At the r2SCAN+rVV10 level, Fe_1 on clean TiC(100) shows a shortest interatomic distance to C at the top of the lowest hopping barrier of 1.84 Å, an adatom height at the transition state of the easiest hop, relative to the clean surface's outermost atom of 1.70 Å, a Bader charge at the saddle point of the lowest-barrier hop of 0.36 e and a magnitude of the Hirshfeld atomic spin population N↑ − N↓ of the adatom at the easiest hop's saddle point of 2.85 μB.
According to r2SCAN+rVV10, an individual Re adatom on monolayer graphene (remark: functionals disagree on its spin) has a shortest interatomic distance to C at the top of the lowest hopping barrier of 3.44 Å, an adatom height at the transition state of the easiest hop, relative to the clean surface's outermost atom of 3.31 Å, a Bader charge at the saddle point of the lowest-barrier hop of 0.03 e and a magnitude of the Hirshfeld atomic spin population N↑ − N↓ of the adatom at the easiest hop's saddle point of 4.95 μB.